Calculations on ordered S-for-N substitution (1 per 8 N sites) in AlN (aluminum nitride) (space group No. 186) (B4 parent lattice, cell formula Al8N7S, cell symmetry P3m1, total charge 0, shear plane (10-10), shear direction [-12-10], all other stresses zero) with r²SCAN (remark: run without spin, though a magnetic state lies lower at the highest stress) yield a distance between the Al-N neighbours that the load stretches most (at 17.5% shear strain) of 1.950 Å, a distance between the Al-N neighbours that the load stretches most (at 21% shear strain) of 1.971 Å, a distance between the Al-N neighbours that the load stretches most (at 22.8% shear strain) of 1.984 Å, a distance between the Al-N neighbours that the load stretches most (at 24.5% shear strain) of 2.000 Å and a distance between the Al-N neighbours that the load stretches most (at 28% shear strain) of 2.033 Å.